Calculated properties

formula  space group  method  lattice energy (E$_{latt}$) [kJ/mol]
tetragonal trifluoroborane  P4$_1$2$_1$2  r2SCAN+D4  32.2
monoclinic gallium triiodide  P2$_1$/c  r2SCAN+D4  108.2
hexagonal trichloroborane  P6$_3$/m  r2SCAN+D4  36.2